We ran r²SCAN + spin-orbit coupling + Boltzmann transport with a constant mean free path on RhHf₂ in Fd-3m (structure optimized with r2SCAN) (remark: the same calculation in r2SCAN missed its lab check; the mean Hall coefficient's sign depends on the scattering that is assumed; may not be converged) and found that its low-field ordinary Hall constant at 295 K (positive if hole-like) is 1.32 ×10⁻¹⁰ m³/C.

We ran HSE06 + Boltzmann transport with a constant mean free path on Cu₄RbS₃ in P4/mmm (structure optimized with r2SCAN) (remark: the same calculation in r2SCAN missed its lab check; so anisotropic that a polycrystal's value can lie far from the mean) and found that its initial slope dρ_H/dB of the ordinary Hall resistivity for B ∥ a at 295 K (negative if electron-like) is 10.6 ×10⁻¹⁰ m³/C, its low-field ordinary Hall coefficient RH at 295 K for B ∥ c is 7.48 ×10⁻¹⁰ m³/C and its ordinary ⟨RH⟩ (295 K, B → 0, orientation average) is 9.54 ×10⁻¹⁰ m³/C.

We ran LAK + Boltzmann transport with a constant mean free path on ullmannite NiSbS (structure optimized with r2SCAN) (remark: the same calculation in r2SCAN missed its lab check; the mean Hall coefficient's sign depends on the scattering that is assumed; may not be converged) and found that its low-field ordinary Hall constant at 295 K (positive if hole-like) is 4.92 ×10⁻¹⁰ m³/C.

We ran r²SCAN + spin-orbit coupling + Boltzmann transport with a constant mean free path on SrHg2 in Imma (r2SCAN structure, axes a < b < c) (remark: the same calculation in r2SCAN missed its lab check; a component's sign depends on the scattering that is assumed) and found that its initial slope dρ_H/dB of the ordinary Hall resistivity for B ∥ a at 295 K (negative if electron-like) is -0.024 ×10⁻¹⁰ m³/C, its 295 K ordinary Hall coeff. (low field, B along b, − for electrons, + for holes) is 11.0 ×10⁻¹⁰ m³/C, its low-field ordinary Hall coefficient RH at 295 K for B ∥ c is -0.858 ×10⁻¹⁰ m³/C and its ordinary ⟨RH⟩ (295 K, B → 0, orientation average) is 3.38 ×10⁻¹⁰ m³/C.

We ran r²SCAN + Boltzmann transport with a constant mean free path on InTaS2 in P63/mmc (r2SCAN structure) (remark: this method missed its lab check; without dispersion, so weakly bound layers or chains may lie too far apart; the bands' parts of the mean Hall coefficient nearly cancel, so unequal scattering could change even its sign; so anisotropic that a polycrystal's value can lie far from the mean) and found that its initial slope dρ_H/dB of the ordinary Hall resistivity for B ∥ a at 295 K (negative if electron-like) is 4.28 ×10⁻¹⁰ m³/C, its low-field ordinary Hall coefficient RH at 295 K for B ∥ c is -2.01 ×10⁻¹⁰ m³/C and its ordinary ⟨RH⟩ (295 K, B → 0, orientation average) is 2.18 ×10⁻¹⁰ m³/C.

We ran r²SCAN + spin-orbit coupling + Boltzmann transport with a constant relaxation time on IrCa₅ in Pnma (relaxed using the r2SCAN functional, c the shortest axis and b the longest) (remark: the same calculation in r2SCAN missed its lab check on Hall coefficients for a constant mean free path) and found that its initial slope dρ_H/dB of the ordinary Hall resistivity for B ∥ a at 295 K (negative if electron-like) is -11.1 ×10⁻¹⁰ m³/C, its 295 K ordinary Hall coeff. (low field, B along b, − for electrons, + for holes) is -2.60 ×10⁻¹⁰ m³/C, its low-field ordinary Hall coefficient RH at 295 K for B ∥ c is -7.17 ×10⁻¹⁰ m³/C and its ordinary ⟨RH⟩ (295 K, B → 0, orientation average) is -6.97 ×10⁻¹⁰ m³/C.

When AlAuLa in Pnma (r²SCAN geometry, b < c < a setting) is calculated with r²SCAN + spin-orbit coupling + Boltzmann transport with a constant relaxation time (remark: the same calculation in r2SCAN missed its lab check on Hall coefficients for a constant mean free path), the initial slope dρ_H/dB of the ordinary Hall resistivity for B ∥ a at 295 K (negative if electron-like) is 5.89 ×10⁻¹⁰ m³/C, the 295 K ordinary Hall coeff. (low field, B along b, − for electrons, + for holes) is -3.38 ×10⁻¹⁰ m³/C, the low-field ordinary Hall coefficient RH at 295 K for B ∥ c is 3.78 ×10⁻¹⁰ m³/C and the ordinary ⟨RH⟩ (295 K, B → 0, orientation average) is 2.10 ×10⁻¹⁰ m³/C.

We ran r²SCAN + Boltzmann transport with a constant mean free path on CuLuAs₂ in P4/nmm (structure optimized with r2SCAN) (remark: this method missed its lab check; the mean Hall coefficient's sign depends on the scattering that is assumed; the bands' parts of the mean Hall coefficient nearly cancel, so unequal scattering could change even its sign; so anisotropic that a polycrystal's value can lie far from the mean) and found that its initial slope dρ_H/dB of the ordinary Hall resistivity for B ∥ a at 295 K (negative if electron-like) is -0.769 ×10⁻¹⁰ m³/C, its low-field ordinary Hall coefficient RH at 295 K for B ∥ c is 2.24 ×10⁻¹⁰ m³/C and its ordinary ⟨RH⟩ (295 K, B → 0, orientation average) is 0.234 ×10⁻¹⁰ m³/C.

We ran r²SCAN + Boltzmann transport with electron-phonon scattering on NaCl-type BiLa (remark: this method missed its lab check on Hall coefficients for a constant mean free path; without dispersion, so weakly bound layers or chains may lie too far apart; its Fermi surface is small, so slight doping could change this greatly; may not be converged; the functionals disagree on the Hall coefficient's sign) and found that its low-field ordinary Hall constant at 295 K (positive if hole-like) is -112 ×10⁻¹⁰ m³/C and its lattice-scattering-limited Hall mobility at 295 K is 98 cm²/(V s).

When Al₈Cu₄Lu in I4/mmm (structure optimized with r2SCAN) is calculated with LAK + Boltzmann transport with a constant mean free path (remark: the same calculation in r2SCAN missed its lab check; a component's sign depends on the scattering that is assumed), the initial slope dρ_H/dB of the ordinary Hall resistivity for B ∥ a at 295 K (negative if electron-like) is 2.01 ×10⁻¹⁰ m³/C, the low-field ordinary Hall coefficient RH at 295 K for B ∥ c is -1.10 ×10⁻¹⁰ m³/C and the ordinary ⟨RH⟩ (295 K, B → 0, orientation average) is 0.976 ×10⁻¹⁰ m³/C.

When Ir₂BaB₂ in I4/mmm (structure optimized with r2SCAN) is calculated with PBEsol + Boltzmann transport with a constant mean free path (remark: the same calculation in r2SCAN missed its lab check), the initial slope dρ_H/dB of the ordinary Hall resistivity for B ∥ a at 295 K (negative if electron-like) is -7.58 ×10⁻¹⁰ m³/C, the low-field ordinary Hall coefficient RH at 295 K for B ∥ c is 13.2 ×10⁻¹⁰ m³/C and the ordinary ⟨RH⟩ (295 K, B → 0, orientation average) is -0.658 ×10⁻¹⁰ m³/C.

We ran LAK + Boltzmann transport with a constant relaxation time on Zr₅GeSb₃ in P6₃/mcm (structure optimized with r2SCAN) (remark: the same calculation in r2SCAN missed its lab check on Hall coefficients for a constant mean free path) and found that its initial slope dρ_H/dB of the ordinary Hall resistivity for B ∥ a at 295 K (negative if electron-like) is -24.4 ×10⁻¹⁰ m³/C, its low-field ordinary Hall coefficient RH at 295 K for B ∥ c is -8.90 ×10⁻¹⁰ m³/C and its ordinary ⟨RH⟩ (295 K, B → 0, orientation average) is -19.2 ×10⁻¹⁰ m³/C.

When Zr5GaSn3 in P63/mcm (r2SCAN structure) is calculated with r²SCAN + spin-orbit coupling + Boltzmann transport with a constant relaxation time (remark: the same calculation in r2SCAN missed its lab check on Hall coefficients for a constant mean free path; the mean Hall coefficient's sign depends on the scattering that is assumed; may not be converged; so anisotropic that a polycrystal's value can lie far from the mean), the initial slope dρ_H/dB of the ordinary Hall resistivity for B ∥ a at 295 K (negative if electron-like) is 0.505 ×10⁻¹⁰ m³/C, the low-field ordinary Hall coefficient RH at 295 K for B ∥ c is 4.63 ×10⁻¹⁰ m³/C and the ordinary ⟨RH⟩ (295 K, B → 0, orientation average) is 1.88 ×10⁻¹⁰ m³/C.

We ran r²SCAN + spin-orbit coupling + Boltzmann transport with a constant mean free path on Ta5As4 in I4/m (r2SCAN structure) (remark: the same calculation in r2SCAN missed its lab check; so anisotropic that a polycrystal's value can lie far from the mean) and found that its initial slope dρ_H/dB of the ordinary Hall resistivity for B ∥ a at 295 K (negative if electron-like) is 0.777 ×10⁻¹⁰ m³/C, its low-field ordinary Hall coefficient RH at 295 K for B ∥ c is -25.1 ×10⁻¹⁰ m³/C and its ordinary ⟨RH⟩ (295 K, B → 0, orientation average) is -7.85 ×10⁻¹⁰ m³/C.

We ran LAK + Boltzmann transport with a constant mean free path on cubic Laves phase Rh₂Y (structure optimized with r2SCAN) (remark: the same calculation in r2SCAN missed its lab check) and found that its low-field ordinary Hall constant at 295 K (positive if hole-like) is 2.30 ×10⁻¹⁰ m³/C.

We ran HSE06 + Boltzmann transport with a constant relaxation time on ε-TiH₂ (structure optimized with r2SCAN) (remark: the same calculation in r2SCAN missed its lab check on Hall coefficients for a constant mean free path) and found that its initial slope dρ_H/dB of the ordinary Hall resistivity for B ∥ a at 295 K (negative if electron-like) is -4.04 ×10⁻¹⁰ m³/C, its low-field ordinary Hall coefficient RH at 295 K for B ∥ c is -9.24 ×10⁻¹⁰ m³/C and its ordinary ⟨RH⟩ (295 K, B → 0, orientation average) is -5.77 ×10⁻¹⁰ m³/C.

When Pu2C3-type Y₂C₃ (structure optimized with r2SCAN) is calculated with PBEsol + Boltzmann transport with a constant mean free path (remark: the same calculation in r2SCAN missed its lab check), the low-field ordinary Hall constant at 295 K (positive if hole-like) is 11.8 ×10⁻¹⁰ m³/C.

When antiperovskite AlY₃C (structure optimized with r2SCAN) is calculated with r²SCAN + Boltzmann transport with a constant mean free path (remark: this method missed its lab check; its Fermi surface is small, so slight doping could change this greatly), the low-field ordinary Hall constant at 295 K (positive if hole-like) is -139 ×10⁻¹⁰ m³/C.

We ran r²SCAN + spin-orbit coupling + Boltzmann transport with a constant mean free path on Al₂Mo₃C in P4₁32 (structure optimized with r2SCAN) (remark: the same calculation in r2SCAN missed its lab check) and found that its low-field ordinary Hall constant at 295 K (positive if hole-like) is 8.03 ×10⁻¹⁰ m³/C.

When Ni3In2S2 in R-3m (r2SCAN structure) is calculated with r²SCAN + spin-orbit coupling + Boltzmann transport with a constant relaxation time (remark: the same calculation in r2SCAN missed its lab check on Hall coefficients for a constant mean free path; so anisotropic that a polycrystal's value can lie far from the mean), the initial slope dρ_H/dB of the ordinary Hall resistivity for B ∥ a at 295 K (negative if electron-like) is -2.94 ×10⁻¹⁰ m³/C, the low-field ordinary Hall coefficient RH at 295 K for B ∥ c is 1.43 ×10⁻¹⁰ m³/C and the ordinary ⟨RH⟩ (295 K, B → 0, orientation average) is -1.48 ×10⁻¹⁰ m³/C.

We ran r²SCAN + spin-orbit coupling + Boltzmann transport with a constant mean free path on YNiAl2 in Cmcm (r2SCAN structure, axes a < c < b) (remark: the same calculation in r2SCAN missed its lab check; a component's sign depends on the scattering that is assumed; so anisotropic that a polycrystal's value can lie far from the mean) and found that its initial slope dρ_H/dB of the ordinary Hall resistivity for B ∥ a at 295 K (negative if electron-like) is -0.909 ×10⁻¹⁰ m³/C, its 295 K ordinary Hall coeff. (low field, B along b, − for electrons, + for holes) is 4.92 ×10⁻¹⁰ m³/C, its low-field ordinary Hall coefficient RH at 295 K for B ∥ c is 3.04 ×10⁻¹⁰ m³/C and its ordinary ⟨RH⟩ (295 K, B → 0, orientation average) is 2.35 ×10⁻¹⁰ m³/C.

When Cu₉Mg₂La in P6₃/mmc (structure optimized with r2SCAN) is calculated with r²SCAN + Boltzmann transport with a constant relaxation time (remark: this method missed its lab check on Hall coefficients for a constant mean free path), the initial slope dρ_H/dB of the ordinary Hall resistivity for B ∥ a at 295 K (negative if electron-like) is 3.45 ×10⁻¹⁰ m³/C, the low-field ordinary Hall coefficient RH at 295 K for B ∥ c is -4.65 ×10⁻¹⁰ m³/C and the ordinary ⟨RH⟩ (295 K, B → 0, orientation average) is 0.749 ×10⁻¹⁰ m³/C.

We ran PBEsol + Boltzmann transport with electron-phonon scattering on TiBe in Pm-3m (remark: the same calculation in r2SCAN missed its lab check on Hall coefficients for a constant mean free path) and found that its low-field ordinary Hall constant at 295 K (positive if hole-like) is 17.5 ×10⁻¹⁰ m³/C and its lattice-scattering-limited Hall mobility at 295 K is 75 cm²/(V s).

When Cu₄Zr₃Ge₂ in P-62m (structure optimized with r2SCAN) is calculated with LAK + Boltzmann transport with a constant mean free path (remark: the same calculation in r2SCAN missed its lab check), the initial slope dρ_H/dB of the ordinary Hall resistivity for B ∥ a at 295 K (negative if electron-like) is -9.95 ×10⁻¹⁰ m³/C, the low-field ordinary Hall coefficient RH at 295 K for B ∥ c is -5.59 ×10⁻¹⁰ m³/C and the ordinary ⟨RH⟩ (295 K, B → 0, orientation average) is -8.49 ×10⁻¹⁰ m³/C.

When CaIr2Ge2 in I4/mmm (r2SCAN structure) is calculated with r²SCAN + Boltzmann transport with a constant mean free path (remark: this method missed its lab check; the bands' parts of the mean Hall coefficient nearly cancel, so unequal scattering could change even its sign), the initial slope dρ_H/dB of the ordinary Hall resistivity for B ∥ a at 295 K (negative if electron-like) is 2.43 ×10⁻¹⁰ m³/C, the low-field ordinary Hall coefficient RH at 295 K for B ∥ c is -3.24 ×10⁻¹⁰ m³/C and the ordinary ⟨RH⟩ (295 K, B → 0, orientation average) is 0.538 ×10⁻¹⁰ m³/C.

We ran r²SCAN + Boltzmann transport with a constant mean free path on Cu₆Sr₂P₅ in I4/mmm (structure optimized with r2SCAN) (remark: this method missed its lab check) and found that its initial slope dρ_H/dB of the ordinary Hall resistivity for B ∥ a at 295 K (negative if electron-like) is 16.6 ×10⁻¹⁰ m³/C, its low-field ordinary Hall coefficient RH at 295 K for B ∥ c is 2.37 ×10⁻¹⁰ m³/C and its ordinary ⟨RH⟩ (295 K, B → 0, orientation average) is 11.8 ×10⁻¹⁰ m³/C.

When hexagonal WC in P-6m2 (r2SCAN structure) is calculated with r²SCAN + spin-orbit coupling + Boltzmann transport with a constant relaxation time (remark: the same calculation in r2SCAN missed its lab check on Hall coefficients for a constant mean free path), the initial slope dρ_H/dB of the ordinary Hall resistivity for B ∥ a at 295 K (negative if electron-like) is 18.1 ×10⁻¹⁰ m³/C, the low-field ordinary Hall coefficient RH at 295 K for B ∥ c is 20.6 ×10⁻¹⁰ m³/C and the ordinary ⟨RH⟩ (295 K, B → 0, orientation average) is 18.9 ×10⁻¹⁰ m³/C.

When Ba in Fm-3m (r2SCAN structure) is calculated with PBEsol + Boltzmann transport with a constant mean free path (remark: the same calculation in r2SCAN missed its lab check; the lattice has imaginary phonons at 295 K in one or more functionals), the low-field ordinary Hall constant at 295 K (positive if hole-like) is 14.3 ×10⁻¹⁰ m³/C.

When Al₁₂W in Im-3 (structure optimized with r2SCAN) is calculated with HSE06 + Boltzmann transport with a constant mean free path (remark: the same calculation in r2SCAN missed its lab check), the low-field ordinary Hall constant at 295 K (positive if hole-like) is -6.88 ×10⁻¹⁰ m³/C.

We ran LAK + Boltzmann transport with a constant relaxation time on CdZr₂ in I4/mmm (structure optimized with r2SCAN) (remark: the same calculation in r2SCAN missed its lab check on Hall coefficients for a constant mean free path; a component's sign depends on the scattering that is assumed) and found that its initial slope dρ_H/dB of the ordinary Hall resistivity for B ∥ a at 295 K (negative if electron-like) is 7.84 ×10⁻¹⁰ m³/C, its low-field ordinary Hall coefficient RH at 295 K for B ∥ c is -1.05 ×10⁻¹⁰ m³/C and its ordinary ⟨RH⟩ (295 K, B → 0, orientation average) is 4.88 ×10⁻¹⁰ m³/C.

We ran HSE06 + Boltzmann transport with a constant mean free path on NiCaN in P4₂/mmc (structure optimized with r2SCAN) (remark: the same calculation in r2SCAN missed its lab check; a component's sign depends on the scattering that is assumed; so anisotropic that a polycrystal's value can lie far from the mean; numerically unsure, as it hardly conducts in one direction) and found that its initial slope dρ_H/dB of the ordinary Hall resistivity for B ∥ a at 295 K (negative if electron-like) is 1.89 ×10⁻¹⁰ m³/C, its low-field ordinary Hall coefficient RH at 295 K for B ∥ c is -0.030 ×10⁻¹⁰ m³/C and its ordinary ⟨RH⟩ (295 K, B → 0, orientation average) is 1.25 ×10⁻¹⁰ m³/C.

We ran LAK + Boltzmann transport with a constant mean free path on L12 In₃Sc (structure optimized with r2SCAN) (remark: the same calculation in r2SCAN missed its lab check) and found that its low-field ordinary Hall constant at 295 K (positive if hole-like) is -2.67 ×10⁻¹⁰ m³/C.